When a silicon substitutional on gallium (Si_Ga) (next to 3 As and 1 Sb) in orthorhombic Al2As3Ga5Sb4 in Imm2, no. 44 (1 out of 10) is calculated with DFT-HSE06, the calculated maximum bandgap in the neighbourhood of the Fermi energy is 0.294 eV and the calculated E_LUMO − E_HOMO is 0.000 eV.
When a tin substitutional on indium (Sn_In) in trigonal AlGa2InP4 in P3m1, no. 156 (1 out of 4) is calculated with DFT-r2SCAN, the calculated maximum bandgap in the neighbourhood of the Fermi energy is 1.362 eV and the calculated E_LUMO − E_HOMO is 0.000 eV.
We ran HSE06+D3(BJ) on an iodine substitutional on selenium (I_Se) in kawazulite (Bi2SeTe2) (1 out of 7) and found that its calculated maximum bandgap in the neighbourhood of the Fermi energy is 0.587 eV and its calculated E_LUMO − E_HOMO is 0.000 eV. In experiments on undoped Bi2SeTe2 (R-3m), the band gap is 0.3 eV.
When a germanium substitutional on phosphorus (Ge_P) (site 1 of 2) in alpha-N5P3 in C2/c, no. 15 (1 out of 12) is calculated with rev-vdW-DF2 (remark: doubtful: the moment doesn't fit the electron count, so bands are partly filled on this k-mesh), the calculated maximum bandgap in the neighbourhood of the Fermi energy is 3.446 eV and the calculated E_LUMO − E_HOMO is 0.000 eV. In experiments on N5P3 (amorphous), the optical gap is 5.1 eV (film, approximate value).
When a calcium substitutional on silver (Ca_Ag) in monoclinic Ag2CuFrSe2 in C2/m, no. 12 (1 out of 8) is calculated with DFT-HSE06, the calculated maximum bandgap in the neighbourhood of the Fermi energy is 1.861 eV, the net spin magnetisation per cell is 1 μ_B and the maximum atom-resolved spin moment is 0.082 μ_B.
We ran DFT (LDA) on a neutral magnesium-site vacancy (V_Mg) (4-fold site) in orthorhombic Mg2O4Pd in Imma, no. 74 (periodic cell with 56 atoms) (remark: doubtful: the moment doesn't fit the electron count, so bands are partly filled on this k-mesh) and found that its calculated maximum bandgap in the neighbourhood of the Fermi energy is 0.484 eV and its calculated E_LUMO − E_HOMO is 0.000 eV.
When Sr2Ag2ZrS5 in C2/m is calculated with rev-vdW-DF2, the calculated maximum bandgap in the neighbourhood of the Fermi energy is 0.320 eV and the calculated E_LUMO − E_HOMO is 0.320 eV.
We ran rev-vdW-DF2 on Pb3Cd5S6Te2 in Cm and found that its calculated maximum bandgap in the neighbourhood of the Fermi energy is 0.874 eV and its calculated E_LUMO − E_HOMO is 0.874 eV.
When YScN2 in Pmm2 is calculated with DD-r²SCANH, the calculated maximum bandgap in the neighbourhood of the Fermi energy is 1.072 eV and the calculated E_LUMO − E_HOMO is 1.072 eV.
We ran rev-vdW-DF2 on a chlorine substitutional on sulfur (Cl_S) (site 4 of 7) in trigonal Mg2S7SeZn6 in P3m1, no. 156 (1 out of 21) and found that its calculated maximum bandgap in the neighbourhood of the Fermi energy is 1.284 eV and its calculated E_LUMO − E_HOMO is 0.000 eV.
We ran mBJ on orthorhombic Al4AsPSb2 in Pmm2, no. 25 and found that its calculated maximum bandgap in the neighbourhood of the Fermi energy is 1.327 eV and its calculated E_LUMO − E_HOMO is 1.327 eV.
When monoclinic Al5As6Ga in P2, no. 3 is calculated with DFT-HSE06, the calculated maximum bandgap in the neighbourhood of the Fermi energy is 2.111 eV and the calculated E_LUMO − E_HOMO is 2.111 eV.
When monoclinic HfO8Ti3 in Cm, no. 8 is calculated with DFT-r2SCAN, the calculated maximum bandgap in the neighbourhood of the Fermi energy is 2.687 eV and the calculated E_LUMO − E_HOMO is 2.687 eV.
When a molybdenum substitutional on tungsten (Mo_W) in monoclinic O4WZn in P2/c, no. 13 (1 out of 4) is calculated with HISS, the calculated maximum bandgap in the neighbourhood of the Fermi energy is 4.981 eV and the calculated E_LUMO − E_HOMO is 4.981 eV.
We ran HSE06+D3 on S substituting for Cl (site 3 of 3) in Zn2Cl3Br in Pmm2 (1 in 12) and found that its calculated maximum bandgap in the neighbourhood of the Fermi energy is 2.359 eV, its calculated E_LUMO − E_HOMO is 2.040 eV, its net spin magnetisation per cell is 1 μ_B and its maximum atom-resolved spin moment is 0.544 μ_B.
We ran DFT-HSE06 on monoclinic CdTe2Zn in Cm, no. 8 and found that its calculated maximum bandgap in the neighbourhood of the Fermi energy is 1.616 eV and its calculated E_LUMO − E_HOMO is 1.616 eV.